DFT results

* Mg7Cd5O12 [P-3m1]: r2SCAN meta-GGA high-frequency dielectric constant ε<sub>∞</sub> (r2SCAN) 4.16